Ga2Ir2Ta2Zr (space group R-3m), neutral missing Ir atom, periodic cell with 28 atoms by PBEsol => density of states within about 0.4 eV of the Fermi level 0.562 states/eV per atom
NTa (space group P-62m), substitutional Ag impurity at the Ta site (3-fold site), dopant: Ag, 16.7% by SCAN => density of states within about 0.4 eV of the Fermi level 0.307 states/eV per atom
MoW6 (space group Fmmm), substitutional Ta impurity at the Mo site, dopant: Ta, 14.3% by r2SCAN+SOC => density of states within about 0.4 eV of the Fermi level 0.401 states/eV per atom
Cu3PtZn4 (space group Pmma) by HSE06 => density of states within about 0.4 eV of the Fermi level 0.236 states/eV per atom
Al6Au3Co (space group P3m1) by optB86b-vdW => density of states within about 0.4 eV of the Fermi level 0.253 states/eV per atom
Ir3Ni4 (space group I4/mmm), Pt substituting for Ir (next to 8 Ir and 4 Ni), 1 in 15 by r²SCAN => density of states within about 0.4 eV of the Fermi level 1.433 states/eV per atom
Co7Ni2Pd3 (space group Amm2), substitutional Cu impurity at the Pd site (next to 6 Co, 2 Ni and 4 Pd), 1 in every 9 substituted by PBEsol => density of states within about 0.4 eV of the Fermi level 0.993 states/eV per atom, spin polarisation near the Fermi level -64.54 %, net spin moment of the cell 42.86 μB, largest spin moment on one atom 1.796 μB
Al5CoNb (space group P4/mmm), neutral Nb on the Co site, periodic cell with 28 atoms by r²SCAN => density of states within about 0.4 eV of the Fermi level 0.485 states/eV per atom
AgCaCuY (space group F-43m), neutral Ag on the Ca site, periodic cell with 32 atoms by HSE12 => density of states within about 0.4 eV of the Fermi level 0.580 states/eV per atom
PdSe (space group P4_2/m), substitutional Ca impurity at the Pd site (site 2 of 3), 1 in every 16 substituted by r²SCAN => density of states within about 0.4 eV of the Fermi level 0.306 states/eV per atom
CSiTiV (space group Pmm2) by r²SCAN => density of states within about 0.4 eV of the Fermi level 0.586 states/eV per atom
FeSiTi (space group Pnma), neutral missing Fe atom, periodic cell with 24 atoms by PBEsol => density of states within about 0.4 eV of the Fermi level 0.674 states/eV per atom
Ir7SbSi10 (space group Cm), short dopant–dopant distance by SCAN+rVV10 (remark: doubtful: the cells may differ in a second way, such as a distortion that only some of them made, so their differences needn't come from the stated change) => density of states within about 0.4 eV of the Fermi level 0.180 states/eV per atom
δ-AuSn, substitutional Y impurity at the Sn site, dopant: Y, 6.25% by HISS => density of states within about 0.4 eV of the Fermi level 0.273 states/eV per atom
Ga3Pt4SiY2 (space group C222), substitutional Pb impurity at the Ga site (4-fold site), 1 in every 9 substituted by rMS-RPBEl => density of states within about 0.4 eV of the Fermi level 0.431 states/eV per atom
Ti2MnSe6 (space group C2/m) by LDA => density of states within about 0.4 eV of the Fermi level 0.422 states/eV per atom, spin polarisation near the Fermi level 5.66 %, largest spin moment on one atom 3.248 μB
LaGa3 (space group P63/mmc), Si substituting for Ga, 1 in 18 by AM05 => density of states within about 0.4 eV of the Fermi level 0.299 states/eV per atom
FePtCu2 (space group I-4m2), neutral Pt-on-Cu antisite (site 1 of 2), 32-atom cell by r²SCAN => density of states within about 0.4 eV of the Fermi level 0.544 states/eV per atom, spin polarisation near the Fermi level -51.69 %, largest spin moment on one atom 3.341 μB
BiMgPt6 (space group P4/mmm), substitutional Ag impurity at the Pt site (next to 4 Mg and 8 Pt), 1 in every 24 substituted by MS-PBEl => density of states within about 0.4 eV of the Fermi level 0.475 states/eV per atom
ScHfIrCo (space group F-43m), neutral Ir-on-Hf antisite, 32-atom cell by PBEsol => density of states within about 0.4 eV of the Fermi level 0.616 states/eV per atom, spin polarisation near the Fermi level -0.52 %, net spin moment of the cell 6.697 μB, largest spin moment on one atom 0.961 μB
TaNbMoRh (space group F-43m), Ir substituting for Rh, 1 in 8 by LDA => density of states within about 0.4 eV of the Fermi level 0.906 states/eV per atom
AlIn2MgSr (space group I-4m2), substitutional Cd impurity at the Mg site, 1 in every 5 substituted by PBEsol => density of states within about 0.4 eV of the Fermi level 0.276 states/eV per atom
GaMg2Pt9 (space group P4/mmm), neutral missing Pt atom (site 1 of 4), periodic cell with 24 atoms by r²SCAN => density of states within about 0.4 eV of the Fermi level 0.719 states/eV per atom
LaPt2Zn4 (space group P42/mnm) by PBEsol => density of states within about 0.4 eV of the Fermi level 0.378 states/eV per atom
GaPt8 (space group I4/mmm), substitutional Ir impurity at the Pt site (next to 2 Ga and 10 Pt), 1 in every 24 substituted by PBEsol => density of states within about 0.4 eV of the Fermi level 0.981 states/eV per atom
Y2Pt (space group Pnma) by r²SCAN => density of states within about 0.4 eV of the Fermi level 0.893 states/eV per atom
Mn2SiW (space group Fm-3m), substitutional Ta impurity at the W site, 1 in every 8 substituted by BEEF-vdW => density of states within about 0.4 eV of the Fermi level 0.583 states/eV per atom
Ag5Ca6Ir (space group C2/m), substitutional Cd impurity at the Ag site (next to 8 Ca), 1 in every 15 substituted by LDA => density of states within about 0.4 eV of the Fermi level 0.593 states/eV per atom
Mo2TaW5 (space group Pbam), neutral missing W atom (site 1 of 3), periodic cell with 32 atoms by r2SCAN+D3(BJ)-ATM => density of states within about 0.4 eV of the Fermi level 0.519 states/eV per atom
CuGaPd6 (space group P4/mmm), neutral Ga on the Cu site, periodic cell with 32 atoms by HISS => density of states within about 0.4 eV of the Fermi level 0.572 states/eV per atom
Sb2ZnZr6 (space group P-62m) by WC => density of states within about 0.4 eV of the Fermi level 0.783 states/eV per atom
AgRuSn4 (space group Fmmm), neutral Ag on the Ru site, periodic cell with 24 atoms by HSE06 => density of states within about 0.4 eV of the Fermi level 0.261 states/eV per atom